DFT results

1. ZrPtSe2Te2 [Cm]: HSE06+D3(BJ) average DOS within approximately ±0.4 eV of the Fermi level 0.162 states/eV per atom